First-principles data

crystal; space group; system; method; result
W2NiPt8; C2/m; -; DFT (r2SCAN); heat of formation -0.20 eV atom⁻¹
NaTl3Nb4O9(PO4)2; Ama2; -; r²SCAN shifted to the HSE06 gap; "n(0) 2.11; electronic dielectric constant 4.45; refractive index at 589 nm 2.19; long-wavelength Δn 0.064; birefringence value (Δn) at λ = 589 nm 0.079; Abbe number 19"
Ta5NbRu4; C2/m; -; DFT (r2SCAN); "orbital-resolved DOS at E_F for Ta 5d (eV⁻¹ per Ta atom) 0.58; orbital-resolved DOS at E_F for Nb 4d (eV⁻¹ per Nb atom) 0.93; orbital-resolved DOS at E_F for Ru 4d (eV⁻¹ per Ru atom) 0.68"
Y3SbP; Pnma; -; r²SCAN+rVV10; magnetization M 0.04 μB per atom
K2YNpTe4; P2/m; -; r²SCAN+rVV10; "occupation n_3p per K atom 6.0; DOS-weighted average of E − E_VBM over occupied K 3p states -14.15 eV; occupation n_4d per Y atom 1.8; occupation n_6d per Np atom 2.0; occupation n_5f per Np atom 4.2; DOS-weighted average of E − E_VBM over occupied Np 5f states -0.46 eV"
C4SBr4; Pc; -; r²SCAN+rVV10 shifted to the HSE06 gap; "n(0) 1.94; electronic dielectric constant 3.75; refractive index at 589 nm 1.99; long-wavelength Δn 0.350; birefringence value (Δn) at λ = 589 nm 0.389; Abbe number 24"
LaRh2IrAl4; R-3m; 193Ir nuclear gamma resonance (NGR) spectrum; DFT (r2SCAN); δ_IS (Ir, rel. to Ir metal) -0.27 mm/s
Zr4PdCu3; Cm; -; DFT (r2SCAN); volume per atom 17.8 Å^3/atom
Sc2TaWC4; P2/m; -; DFT (r2SCAN); "lightness in the CIE L*a*b* color space 73; CIELAB red-green coordinate a* 0.00; CIE 1976 b* coordinate 4; C*_ab 4"
Y5In3; P63/mcm; -; DFT (r2SCAN); "unscreened intraband plasma energy 1.63 eV; energy of the lowest plasmon mode 12.45 eV; plasmonic quality factor −ε_1/ε_2 at 633 nm 0.26; α_s (opaque sample) 48 %; luminous transmittance T_lum for a 10 nm thin film 37 %; spectral extent of optical hyperbolicity 0.00 eV"
Sc3NiAg; Fmmm; -; DFT (r2SCAN); "absorptive part of the interband relative permittivity at 0.5 eV 89; absorptive part of the interband relative permittivity at 0.75 eV 43; absorptive part of the interband relative permittivity at 1 eV 35; absorptive part of the interband relative permittivity at 1.25 eV 27; absorptive part of the interband relative permittivity at 1.5 eV 20; absorptive part of the interband relative permittivity at 2 eV 11"
Rb3FeSe4; C2; -; r²SCAN+rVV10; magnetization M 0.00 μB per atom
La2Pt3ZnAl4; P-4m2; -; DFT (r2SCAN); "mean atoms-in-molecules (AIM) basin volume for La 21.5 Å^3; mean atoms-in-molecules (AIM) basin volume for Pt 33.1 Å^3; mean atoms-in-molecules (AIM) basin volume for Zn 19.7 Å^3; mean atoms-in-molecules (AIM) basin volume for Al 8.6 Å^3"
Na3FeSn3S8; R-3m; -; hybrid DFT (HSE06); calculated band gap 0.00 eV
V12IrGa3; Pmmm; -; DFT (r2SCAN); ρλ product along the least favorable axis 19.1 ×10⁻¹⁶ Ω m²
SrPuI4; C2/m; -; r²SCAN+rVV10; "mean atoms-in-molecules (AIM) basin volume for Sr 20.3 Å^3; mean atoms-in-molecules (AIM) basin volume for Pu 25.8 Å^3; mean atoms-in-molecules (AIM) basin volume for I 53.3 Å^3"
Hf2BSb; P63/mmc; -; DFT (r2SCAN); density of electronic states at ε_F 0.46 per eV per atom
Nb2VMo8; P1; -; DFT (r2SCAN); heat of formation -0.07 eV atom⁻¹
IrAsBr2; P3m1; -; r²SCAN+rVV10 shifted to the HSE06 gap; "n(0) 2.73; electronic dielectric constant 7.46; refractive index at 589 nm 2.99; long-wavelength Δn 0.016; birefringence value (Δn) at λ = 589 nm 0.062; absorption threshold for vertical transitions at α = 1 μm⁻¹ 2.81 eV"
Y6GeAs2S3; C2/m; -; DFT (r2SCAN); "lightness in the CIE L*a*b* color space 59; CIELAB red-green coordinate a* 1; CIE 1976 b* coordinate -3; C*_ab 3"
YMg2Au; F-43m; -; DFT (r2SCAN); calculated band gap 0.00 eV
Nb2CrSi2; P4/mbm; -; DFT (r2SCAN); density of electronic states at ε_F 0.43 per eV per atom
Pb2Bi2S5; P-3m1; -; r²SCAN shifted to the HSE06 gap + spin-orbit coupling; "n(0) 4.03; electronic dielectric constant 16.3; refractive index at 589 nm 4.85; long-wavelength Δn 0.215; birefringence value (Δn) at λ = 589 nm 0.168; absorption threshold for vertical transitions at α = 1 μm⁻¹ 0.79 eV"
RbCuMnCl5; C2/c; -; r²SCAN+U+rVV10; "valence band edge splitting ΔE_v between spin channels 0.82 eV; opposite-spin CBM relative to the overall CBM 3.53 eV"